Ti5TaN6 (C2/m, monoclinic) | r²SCAN | magnetic moment: 0.0 μ_B/atom